Compound, Space group, Case, Method, Remark, Result, measured
AgCo2Sn, Pmm2, -, GGA-PBE, -, enthalpy of formation 0.33 eV per atom, -
Ge2SiTa3, P-3m1, -, PET-OMAD-S (machine-learned potential), -, Hill-averaged shear modulus G_H 47.84 GPa; Young's modulus E in the Hill approximation 130.2 GPa; elastic stiffness constant C11 227.4 GPa; elastic stiffness constant C12 99.04 GPa; elastic stiffness constant C13 143.1 GPa; elastic stiffness constant C33 181.8 GPa, -
ordered Ga2Se1.5Te1.5, -, two-dimensional (2D) nanosheet, HSE, doubtful, conduction band minimum below the vacuum level 4.15 eV, -
HfNbO4, R-3m, -, MACE-MPA-0 (machine-learned potential), -, average volume per atom 10.8 Å³/atom, -
zeta-C3Nb4, -, -, PBE+D3(BJ), -, D(E) averaged from about 0.2 eV below to about 0.2 eV above E_F 0.388 states/eV per atom, -
SSeZr, P3m1, -, rev-vdW-DF2, -, computed minimum direct band gap 1.204 eV, -
ErSc, P-6m2, -, GGA-PBEsol, -, enthalpy of formation 0.05 eV per atom, -
AlInN6Sc4, C2/m, -, HSE06+D3(BJ), -, computed minimum direct band gap 2.145 eV, -
BiSbS3, -, sheet, GGA-PBE, doubtful, directionally averaged hole effective mass (harmonic mean) 0.583 m_e, -
InBNP, P3m1, -, PET-MAD-S 1.6+D3(BJ) (machine-learned potential), -, enthalpy of formation -0.28 eV per atom, -
HfO6Sn2Ti, Amm2, -, LAK, doubtful, electron effective mass m* 1.39 m_e, -
CHf5N4, R-3m, -, revPBE, -, D(E) averaged from about 0.2 eV below to about 0.2 eV above E_F 0.305 states/eV per atom, -
FeGa3, P42/mnm, "+2% biaxial strain in the (001) plane, other dimensions held", GGA-PBE, -, directionally averaged hole effective mass (harmonic mean) 1.939 m_e; strain-induced change in total energy 9.737 meV atom⁻¹; mean in-plane stress σ_∥ (positive = tensile) 4.649 GPa, -
TaWN2, P-6, -, rev-vdW-DF2, -, D(E) averaged from about 0.4 eV below to about 0.4 eV above E_F 0.471 states/eV per atom, -
Ge2Ni3PdSi2, Pm, -, PET-OMat-S (machine-learned potential), -, enthalpy of formation -0.38 eV per atom, -
Ba2O9SrZr3, P4/mmm, -, SevenNet-l3i5 (machine-learned potential), -, compression modulus 150 GPa, -
O8Si3Zr, P2/m, -, GGA-PBEsol, -, mean bond length between the Zr site and its 6 nearest neighbours 2.052 Å, -
Ge2Pd6Si, P-6, -, PET-OMat-S (machine-learned potential), -, compression modulus 150 GPa, -
Br4CuSb, P2/m, -, DFT-LDA, -, enthalpy of formation -0.71 eV per atom, -
rock-salt BaS, Fm-3m, +2% uniaxial strain along [110], AM05, -, min. optical phonon freq. at Γ (imag. as negative) 142.4 cm⁻¹, -
Al2As3B3N8, Pmm2, -, PBE+D3(BJ), -, ρ_calc 3.821 g/cm³; mean nearest-neighbour distance 1.629 Å; lattice parameter along the a axis 2.812 Å; lattice constant b 5.839 Å; cell length c 11.20 Å; mean bond length between the As site and its 3 nearest neighbours 1.991 Å, -
K2NbO6Ta, P4/mmm, "+1% biaxial strain in the (110) plane, other dimensions held", PET-MAD-S 1.6 (machine-learned potential), -, strain-induced change in total energy 3.191 meV atom⁻¹; mean in-plane stress σ_∥ (positive = tensile) 3.952 GPa, -
3C-SiC, F-43m, -0.5% biaxial strain in the (111) plane, GGA-PBEsol, -, strain-induced change in total energy 0.991 meV atom⁻¹; mean in-plane stress σ_∥ (positive = tensile) -3.024 GPa, -
InGaAlP3, P3m1, on the lattice of InGaAlAs3, GGA-PBE, -, elastic stiffness constant C33 99.41 GPa; elastic stiffness constant C44 33.00 GPa; polycrystalline Poisson's ratio ν (Hill average) 0.144; polycrystalline longitudinal sound velocity 5.147 km/s; transverse elastic wave velocity in the polycrystal 3.320 km/s; Debye temperature Θ_D from the average sound velocity 368.2 K, -
ordered SnSe0.5Te0.5, R-3m, -, PET-OMat-S (machine-learned potential), -, compression modulus 43 GPa, -
ordered In0.2Sc0.8N, R-3m, -, GGA-PBEsol, -, enthalpy of formation -1.64 eV per atom, -
AlSe4V, I-4, -, GGA-PBEsol, -, average volume per atom 25.1 Å³/atom, -
CdMnTe2, P-3m1, -, r²SCAN, -, D(E) averaged from about 0.2 eV below to about 0.2 eV above E_F 0.093 states/eV per atom; spin polarisation near the Fermi level 79.06 %; maximum atom-resolved spin moment 4.296 μ_B, -
CrMo5N6, C2/m, -1% biaxial strain in the (001) plane, SevenNet-0 (machine-learned potential), -, average volume per atom 9.8 Å³/atom, -
GeTi, F-43m, -, GW (G0W0 from PBE), "doubtful: the step to a band edge, which was taken from another method's bands, may not hold here", computed band gap E_g 0.44 eV, -
orthorhombic BaO3Ti, -, -, GW (G0W0 from PBE), -, computed minimum direct band gap 3.938 eV, "BaO3Ti (P4mm): smallest direct gap = 3.05 eV (298 K, optical absorption)"
B3P2Sb, Imm2, -, GGA-PBE, -, lattice parameter along the a axis 3.371 Å; lattice constant b 10.13 Å; cell length c 4.798 Å; ρ_calc 4.381 g/cm³; mean nearest-neighbour distance 2.006 Å, -